DFT results

Crystal, Space group, Case, Theory, Result
CdHg2Zn2S5, R3m, "Al substituting for Cd, 1 in 4", r2SCAN+SOC, substitution energy E_sub -0.47 eV
tetragonal Sr₄Te₅Y, No. 87, "(110) surface, 21.7 Å thick film", MS0, electron work function 1.93 eV